Simulation summary

CsGaH$_{3}$ (space group No. 12) by DFT (r2SCAN) -> density 3.45 g/cm^3, formation energy ΔE$_{cp}$ relative to the most competing phases 3 meV atom⁻¹, E$_{coh}$ 2.40 eV per atom
(110) Rb$_{2}$Zn$_{3}$O$_{4}$ surface (space group No. 15), sites: 1 by the study of adsorption in the RPA (on RPBE's orbitals and r2SCAN's structures) -> ΔE_H* (RPA) 0.43 eV
Nb$_{4}$O$_{5}$ (space group No. 137) by DFT (r2SCAN) -> computed band-gap energy 0.20 eV
CuNiS2 (space group R3m) by r2SCAN+rVV10 -> net spin moment 0.26 μ_B/atom
Li$_{5}$Nb$_{6}$O$_{18}$ (space group No. 1) by DFT (r2SCAN) -> density 4.57 g/cm^3, formation energy ΔE$_{cp}$ relative to the most competing phases 54 meV atom⁻¹, E$_{coh}$ 6.08 eV per atom
ThPt$_{4}$Ga$_{6}$ (space group No. 187) by DFT (r2SCAN) -> incompressibility 154 GPa
(111) iron trialuminide surface (space group No. 136) by BEEF-vdW, on RPBE's structures -> adsorption energy ΔE_O calculated with the BEEF-vdW functional -2.05 eV, adsorption energy ΔE_N calculated with the BEEF-vdW functional -1.18 eV, BEEF-vdW adsorption energy difference (N minus O) 0.87 eV
(110) YNiBC surface (space group No. 129), nonmagnetic calculation by DFT (r2SCAN) -> surface energy 1.60 J m⁻²
barium pentatitanate (space group No. 14) by hybrid DFT (HSE06) -> computed E$_{g}$ (direct) 4.29 eV
AgCuHgSnSe$_{4}$ (space group No. 82), interstitial nickel ($\mathrm{Ni_{i}}$) by the study of a defect (r2SCAN, against HSE06's band edges) -> ΔE$_{f}$ of the defect at midgap under optimal growth conditions for its formation 0.80 eV, interstitial E$_{f}$ at E$_{F}$ = E$_{g}$/2 (elemental chemical potential) 0.50 eV
MnPt$_{7}$ (space group No. 225), neutral missing manganese atom (VMn), Mn-rich by DFT (r2SCAN) -> energy of formation 2.27 eV
ScHf$_{5}$Si$_{4}$ (space group No. 83) by DFT (r2SCAN) -> largest local moment 0.16 μB, μ$_{0M}$ 0.05 T, absolute DOS spin polarization at E$_{F}$ 0.00 %